compound; space group; system; theory; remark; CBM effective mass [m_e]; experiment
ordered Sn0.5Si0.5O2; I41md; +1% [001] uniaxial strain, lateral dimensions fixed; DFT-PBE; -; 0.25; -
SnGeS3Se; P1; (001) biaxial strain, ε = -1.5%; DFT-PBEsol; -; 0.28; -
2H-WS2; -; [11-20] axis strained uniaxially by -2.25%; rVV10; doubtful; 0.54; -
ZrSiO4; Cmmm; -; DFT-PBE; -; 0.55; -
ordered WS0.75Se1.25; P3m1; (0001) biaxial strain, ε = -1%; revTPSS; doubtful; 0.50; -
Al2LuLaO6; Pmma; ordered Pmma structure with 67% unlike-atom pairs; DFT-PBE; -; 0.83; -
SnHfPb2O6; Pmm2; -; DFT-r2SCAN; -; 0.35; -
MoSnNa2O6; R-3; -; DFT-PBEsol; -; 0.78; -
4H-SiC; -; (0001) biaxial strain, ε = -1.2%; DFT (LDA); -; 0.35; unstrained SiC (4H, P63mc): electron mass = 0.36 m_e (300 K)
Hg2Cd4SSe5; P3m1; -; DFT-r2SCAN; doubtful: the gap is so narrow that the bands may be inverted; 0.04; -
V2MgO6; C2/m; -; GLLB-SC; doubtful; 3.50; -
Ti2HfBa3O9; Pmm2; [010] axis strained uniaxially by -0.8%; DFT-PBEsol; -; 0.73; -
ordered W0.75Mo0.25O3; R-3; (11-20) biaxial strain, ε = +1%; DFT-PBE; doubtful; 0.23; -
α-Rh2O3; -; (0001) biaxial strain, ε = +0.8%; DFT-r2SCAN; -; 2.43; -
Sc2InN3; P-3m1; on the lattice of Sc2GaN3; DFT-PBEsol; -; 0.50; -
Ta2LiKO6; R3; -; optB88-vdW; doubtful: the result may have an error that comes from the set-up or the analysis; 0.71; -